Crystal & Space group & System & Method & Result \\
\hline
Ti₄AuInN₂ & P6̄m2, hexagonal & - & PBEsol + SOC & Tc using a Morel–Anderson pseudopotential μ* of 0.10 0.37 K; Tc using a Morel–Anderson pseudopotential μ* of 0.16 0.00 K \\
cuprite cuprous oxide & - & Cu(2p) photoemission peak, reference: copper, in space group 225 & DFT-r2SCAN & BE relative to the VBM 932.58 eV; core-level shift -0.12 eV; core-level shift excluding final-state screening -0.82 eV; core-hole screening contribution to the binding energy shift 0.70 eV \\
K₂Ca₃Si₃O₁₀ & C2/c, monoclinic & - & DFT-r2SCAN & rms vibrational amplitude of K in the a direction at 298 K 0.101 Å; square root of the b-axis mean-square displacement of K at 298 K 0.110 Å; u_rms,∥c(K, 298 K) 0.101 Å; rms vibrational amplitude of Ca in the a direction at 298 K 0.084 Å; square root of the b-axis mean-square displacement of Ca at 298 K 0.081 Å; u_rms,∥c(Ca, 298 K) 0.097 Å \\
Ag₂GaBS₄ & I4̄, tetragonal & - & DFT-r2SCAN & square root of the 1D mean-square displacement of B at 0 K 6.0 pm; square root of the 1D mean-square displacement of B at 300 K 9.4 pm; square root of the 1D mean-square displacement of S at 0 K 5.1 pm; square root of the 1D mean-square displacement of S at 300 K 10.3 pm; square root of the 1D mean-square displacement of Ga at 0 K 4.3 pm; square root of the 1D mean-square displacement of Ga at 300 K 9.7 pm \\